Simulation summary

Crystal; System; Theory; Remark; Result
dried amorphous SiO2, with strained, exposed Si and 1.4 free OH per nm²; "surface Si atom (bonded to 3 O, and to O of the adsorbate; 1.5 Å below the adsorbate-free surface's top heavy atom) beside reacted BuPO3H2 (split into C4H10O3P (on Si) and H (on O)), coverage 0.69 per nm²"; r2SCAN+rVV10; "one small patch, and a learned potential made the glass; the surface is metastable, as it has a lower form; other products may be lower"; "shortest bond length Si-O 1.61 Å; longest bond length Si-O 1.63 Å; bond length Si-O (to the adsorbate) 1.65 Å"
Pca2₁ Hf0.5Zr0.5O2 with 12.5% Sc on cation sites, compensated by vacancies on 3.12% of O sites; (001) film at +2% biaxial strain, one quasi-random Hf14Zr14Sc4O62 cell, single domain, axis 1 the long one and 3 along the polarization as counted from fluorite; LDA; not checked against measurements; "elastic constant C11 299 GPa; elastic constant C22 367 GPa; elastic constant C33 373 GPa; elastic constant C23 119 GPa; elastic constant C13 105 GPa; elastic constant C12 98 GPa"
clean molybdenum (110) surface; "reaction Mo(NtBu)2(NMe2)2 → Mo(NtBu)2(NMe2)* + NMe2* (Mo(NtBu)2(NMe2)2 = bis(tert-butylimido)bis(dimethylamido)molybdenum) at a full inhibitor layer of butanal (bound by butanal → C4H7O* + ½ H2; 5.9 per nm²), less one molecule per cell,, 1.54 nm² cell, gas at 10 Pa"; transition-state theory on rev-vdW-DF2//r2SCAN+rVV10; "not checked against measurements; a structure isn't fully relaxed; from a constrained structure, not a true saddle; the final products' energy is unknown; with estimated vibrations"; "log10 of the net rate per site in s⁻¹, ignoring competing reactions (150 °C) -63.1; log10 of the net rate per site in s⁻¹, ignoring competing reactions (250 °C) -52.5; log10 of the net rate per site in s⁻¹, ignoring competing reactions (350 °C) -45.2"
non-crystalline InGaZnO4; "Ga atom (bonded to 4 O; to 5 O without the defect; 2.21 Å from the defect) at an O vacancy (charge 0; the missing O was bonded to 2 Ga and 1 Zn; nearest metals In at 2.1 Å, Zn at 2.1 Å, Ga at 2.2 Å, Ga at 2.9 Å and In at 3.2 Å)"; r²SCAN; "not checked against measurements; a learned potential made the glass; with the core hole its sign may differ"; "initial-state Ga 1s binding-energy shift (relative to its element's mean in the defect-free film) -0.15 eV; initial-state Ga 1s binding-energy shift (relative to the same atom without the defect) 0.53 eV"
gas-phase reaction In(thd)3 → In(thd)2 + thd; thd: 2,2,6,6-tetramethyl-3,5-heptanedionato; ωB97M-V//PBE0-D3(BJ); not checked against measurements; "bond dissociation enthalpy at 298 K 397.0 kJ/mol; Gibbs energy of reaction at 298 K and 1 bar 320 kJ/mol; Gibbs energy of reaction at 500 K and 1 bar 265 kJ/mol; Gibbs energy of reaction at 700 K and 1 bar 211 kJ/mol"
GaN; Cu_Ga center; r²SCAN; -; "Bader charge of the Cu atom (defect charge +1) 1.10 e; Bader charge of the Cu atom (defect charge 0) 1.05 e; Bader charge of the Cu atom (defect charge -1) 0.92 e; Bader charge of the Cu atom (defect charge -2) 0.59 e"
H segregated to the coincidence interface between Rh(111) and Ti(0001); one solute atom per 1.00 nm², matched at 16:13 surface cells, rotated by 13.9°, Ti strained by 1.6% and 1.6%; r²SCAN; "not checked against measurements; an idealized interface, with no sites tried inside the Ti; the conductor would break within itself first"; free-surface segregation energy from an interstitial site in bulk Rh (negative if bound) (solute on the Ti fracture surface) -1.45 eV
hydroxylated α-Al2O3(0001) slab carrying 15.3 bridging OH groups per square nanometer of surface; "surface Al atom (bonded to 6 O, and to Al of the adsorbate; 3.1 Å below the adsorbate-free surface's top heavy atom) beside the adsorbed product of the step O-H* + (O)2AlCl* → (O)3Al* + HCl (earlier: AlCl3 monomer binds at O-H and loses Cl as HCl, then the grafted group loses Cl as HCl to another O-H), coverage 0.73 per nm²"; PBEsol ΔSCF on r2SCAN+rVV10 geometries; "its lab check passed, but had no case like this; the product may have lower forms"; core-level Al 2p3/2 binding-energy shift (relative to the substrate's own line) 0.10 eV
β-Si3N4(0001) with mixed OH/NH termination (6.0 and 6.0 groups per nm², respectively); reaction O-H* + MoO2(acac)2 → O-MoO(OH)(acac)2* (MoO2(acac)2 = bis(acetylacetonato)dioxomolybdenum), 1.50 nm² cell, gas at 10 Pa; transition-state theory on ωB97M-V//r2SCAN+rVV10; "r2SCAN+rVV10 missed its lab check on sticking probabilities; a higher saddle may lie on the way; an unconfirmed saddle; from a constrained structure, not a true saddle; the product can fall back, so it assumes a further step that takes 1 s; the slab has a lower form; with estimated vibrations"; "log10 of the net rate per site in s⁻¹, ignoring competing reactions (150 °C) -9.6; log10 of the net rate per site in s⁻¹, ignoring competing reactions (250 °C) -10.6; log10 of the net rate per site in s⁻¹, ignoring competing reactions (350 °C) -11.5; log10 of the net rate per site in s⁻¹, ignoring competing reactions (450 °C) -12.2"
gas-phase decomposition of the InF(OH)⁻ anion to OH⁻ and neutral InF; -; ωB97M-V//ωB97X-D3(BJ); not checked against measurements; dissociation energy at 0 K 2.58 eV
gas-phase reaction Zn(hmds)2 → Zn(hmds) + hmds; hmds: bis(trimethylsilyl)amido; a collision-limit estimate on ωB97M-V//PBE0-D3(BJ); not checked against measurements; "log10 of an upper bound on the high-pressure rate constant in s⁻¹ (200 °C) -23.4; log10 of an upper bound on the high-pressure rate constant in s⁻¹ (300 °C) -15.6; log10 of an upper bound on the high-pressure rate constant in s⁻¹ (400 °C) -10.1"
clean NiAl(110); "surface Ni atom (bonded to 6 Al and 4 Ni, and to Cl of the adsorbate; 0.1 Å below the adsorbate-free surface's top heavy atom) beside reacted GaCl3 (split into Cl2Ga (on Al and Ni) and Cl (on Al and Ni)), coverage 1.08 per nm²"; r2SCAN on r2SCAN+rVV10 geometries; other products may be lower; "Bader charge of Ni (ground state) -1.40 e; Bader charge of Ni (with the core hole, counting its charge) -0.63 e"